DFT results

Formula, Space group, System, Method, Remark, Result
YIrGa(001) surface, Pnma, 11.5 Å thin film, PET-OMat-S (machine-learned potential), -, surface energy 1.31 J m-2
MgPb2S3, P-3m1, -, DFT-HSE06, -, "computed direct gap E_g,dir 1.383 eV"
D019 MoIr3, -, "point defect Co_Mo, dopant: Co, 16.7%", DFT-HSE06, -, density of states N(E) averaged over approximately E_F ± 0.4 eV 0.412 states/eV per atom; spin polarization near the Fermi level -11.44 %; total spin moment per cell 3.198 μ_B; highest spin moment of any atom 2.490 μ_B
Ir8Ni, I4/mmm, -, SevenNet-0 (machine-learned potential), -, bulk elastic modulus 318 GPa
ordered Hf0.25Zr0.5Ti0.25Si2, Amm2, "point defect Ta_Zr, dopant: Ta, 25%", DFT-r2SCAN, -, lattice parameter along the a axis 7.257 angstrom; length of lattice vector b 3.621 angstrom; cell parameter along the c axis 14.36 angstrom; average bond length at the dopant site (10 nearest neighbors) 2.758 angstrom; relative variation of the volume per atom -1.715 %
B7N5P2, R3m, "point defect Te_P (site 1 of 2), dopant: Te, 25%", r2SCAN+D4+SOC, -, density of states N(E) averaged over approximately E_F ± 0.4 eV 0.074 states/eV per atom
MgPt5Al2, I4/mmm, -, EAM (force field), doubtful: it relaxed to a cell whose proportions differ from the given one's by over 8%, min. optical phonon freq. at Γ (imag. as negative) 65.59 cm-1
MoAl2, Cmcm, "neutral point defect O_i, aluminum-rich, 36 atoms/cell", DFT-r2SCAN, -, defect formation enthalpy ΔH_f -0.94 eV
ordered Sc0.375In0.375Ga0.25N, C2/m, "point defect C_N (site 5 of 5), 1 in every 24 substituted", DFT-r2SCAN, -, lattice parameter along the a axis 9.968 angstrom; length of lattice vector b 4.556 angstrom; cell parameter along the c axis 9.035 angstrom; average bond length at the dopant site (6 nearest neighbors) 2.274 angstrom; relative variation of the volume per atom 0.522 %
HfSnSe2Te2, P3m1, "point defect Sb_Te (next to 3 Hf), 1 in every 8 substituted", DFT (LDA), -, density of states N(E) averaged over approximately E_F ± 0.4 eV 0.373 states/eV per atom
W2MoAl8, C2/m, -, optPBE-vdW, "doubtful: the average over energy may be far from the value at the Fermi level itself, and can even change the other way", density of states N(E) averaged over approximately E_F ± 0.4 eV 0.221 states/eV per atom
HfTa2Ge2, P4/mbm, -, MACE-MPA-0 (machine-learned potential), -, bulk elastic modulus 181 GPa
Sc2MoSi2(100) surface, P4/mbm, 6.7 Å thin film, DFT-r2SCAN, -, density of states N(E) averaged over approximately E_F ± 0.2 eV 0.933 states/eV per atom
Pt7Cu5, P4mm, "point defect Ag_Cu (site 3 of 5), dopant: Ag, 5%", DFT-r2SCAN, doubtful, density of states N(E) averaged over approximately E_F ± 0.4 eV 0.966 states/eV per atom
BaCeN2, P63/mmc, "neutral point defect Cu_i, 32 atoms per supercell, pure elements as reference", PBEsol+D3(BJ), doubtful: it includes the strain energy of another functional's geometry, defect formation enthalpy ΔH_f 2.32 eV
rutile-type RuO2, -, "point defect S_O, 1 in every 16 substituted", HSEsol, -, density of states N(E) averaged over approximately E_F ± 0.4 eV 0.256 states/eV per atom